Calculated properties

rhombohedral InCo₃BiS₂ (R-3m)
functional: GGA-PBE
magnetic moment: 0.12 Bohr magnetons per atom

trigonal MgCd₂O₃ (P-3m1), under biaxial strain of -2% in the (0001) plane
functional: GGA-PBE
lattice parameter a: 3.178 Å
cell length c: 8.237 Å
crystallographic density D_x: 6.851 g/cc
average distance from each atom to its closest neighbor: 2.256 Å
minimum distance from Cd to its nearest neighbors: 2.347 Å
longest Cd–neighbour distance in the first coordination sphere: 2.374 Å

Ag3Cu3Sn2 (Amm2), +2% biaxial strain in the (010) plane
functional: GGA-PBE
lattice parameter a: 4.619 Å
cell length b: 5.754 Å
cell length c: 10.53 Å
crystallographic density D_x: 8.916 g/cc
average distance from each atom to its closest neighbor: 2.770 Å
minimum distance from Cu to its nearest neighbors: 2.642 Å

tetragonal Pb₂F₂ClBr (P4mm), +1.5% [100] uniaxial strain
functional: optB86b-vdW
electron effective mass: 0.45 m_e

orthorhombic Au₃CuSn₄ (Pmma), +3% [001] uniaxial strain
functional: GGA-PBE
N(E) within ~0.4 eV of E_F: 0.367 states/eV per atom

cubic cesium hexafluorostannate (Fm-3m)
functional: r2SCAN+D3(BJ)-ATM
enthalpy of formation: -3.02 eV atom⁻¹

ZnAl (Pm-3m)
functional: GGA-PBEsol
V/N: 15.6 Å^3/atom

monoclinic Ge₂Bi₂STe₄ (Cm)
functional: PET-OMAD-S (machine-learned potential)
enthalpy of formation: -0.12 eV atom⁻¹